{"compound": "monoclinic Na₂Co₂F₇", "space_group": "#12", "method": "r²SCAN+U", "nearest neighbours (Co–F) [Å]": 1.91, "nearest neighbours (Na–F) [Å]": 2.20}
{"compound": "rhombohedral CePtAl₄Ge₂", "space_group": "#166", "method": "DFT (r2SCAN)", "nearest neighbours (Pt–Al) [Å]": 2.52, "nearest neighbours (Al–Ge) [Å]": 2.59, "nearest neighbours (Ce–Ge) [Å]": 3.05}